DFT results

[hybrid DFT (HSE06)] GeSi7 (space group R3m): computed VBM–CBM gap = 1.12 eV
[DFT (r2SCAN)] Lu2O6ScY (space group R3): computed VBM–CBM gap = 4.66 eV